DFT results

Within r2SCAN+D4, AlSCl7 (trichlorosulfonium tetrachloroaluminate) [R3m] is found to have a volume of 30.3 Å³/atom.